First-principles data

Q: What does MACE-MPA-0 (machine-learned potential) give for Cl3 Na1 Tl1 [Fm3̄m, cubic]?
A: The lowest ω_opt(Γ) (< 0 if imaginary) is -111.6 1/cm.

Task: estimate the GGA-PBEsol result for Ruddlesden-Popper Ba2SnO4 [I4/mmm] (+3% biaxial strain in the (110) plane, other dimensions held).
Answer: lowest ω_opt(Γ) (< 0 if imaginary) 63.27 1/cm, mean clamped-ion dielectric constant 4.391 and long-wavelength refractive index n∞ averaged over polarisation directions 2.095

Task: estimate the MACE-MPA-0 (machine-learned potential) result for Cd2STe [P3m1] (+3% biaxial strain in the (0001) plane).
Answer: lowest ω_opt(Γ) (< 0 if imaginary) 34.28 1/cm

Task: estimate the r²SCAN+D4 result for CaCl2-type CaBr₂ [Pnnm, orthorhombic].
Answer: lowest ω_opt(Γ) (< 0 if imaginary) 40.81 1/cm, mean clamped-ion dielectric constant 3.051 and long-wavelength refractive index n∞ averaged over polarisation directions 1.747

Task: estimate the LDA result for In3 La1 [Pm3̄m, cubic].
Answer: lowest ω_opt(Γ) (< 0 if imaginary) 74.93 1/cm

Q: What does GGA-PBEsol give for InGaAl2Sb4 [Pmm2] (at 1 GPa)?
A: The lowest ω_opt(Γ) (< 0 if imaginary) is 38.90 1/cm.

Q: What does PET-OMat-S (machine-learned potential) give for Co2 Ge1 S2 Se1 [P2₁, monoclinic]?
A: The lowest ω_opt(Γ) (< 0 if imaginary) is 132.8 1/cm.

Task: estimate the MACE-MPA-0+D3(BJ) (machine-learned potential) result for Bi3 S6 Sb1 [R3̄m, rhombohedral].
Answer: lowest ω_opt(Γ) (< 0 if imaginary) 46.79 1/cm

Q: What does vdW-DF-C09 give for B1 Ga1 P2 [P3m1, trigonal]?
A: The lowest ω_opt(Γ) (< 0 if imaginary) is 111.0 1/cm.

Task: estimate the r²SCAN result for a 2D sheet of I1 P1 Zr1.
Answer: lowest ω_opt(Γ) (< 0 if imaginary) 82.40 1/cm

Q: What does r²SCAN give for a 2D sheet of Cl2 Y1 Zr1 (+1.2% in-plane biaxial strain)?
A: The lowest ω_opt(Γ) (< 0 if imaginary) is 77.53 1/cm.

Q: What does MACE-MPA-0 (machine-learned potential) give for O6 Sn1 Sr2 Ta1 [P4/mmm, tetragonal]?
A: The lowest ω_opt(Γ) (< 0 if imaginary) is -149.3 1/cm.